Computed values

| formula | space group | theory | ρ(300 K) [uOhm cm] |
|---|---|---|---|
| rhombohedral Pt-Cu-Be-Zn compound PtCuBe3Zn | No. 160 | PBEsol | 12.5 |
| tetragonal calcium iridium silicide CaIr2Si2 | No. 139 | PBEsol | 11.6 |
| SrIn2 | P63/mmc | r2SCAN | 43.0 |
| hexagonal Rh-Pb-Sn compound Rh3PbSn2 | No. 189 | r2SCAN | 8.3 |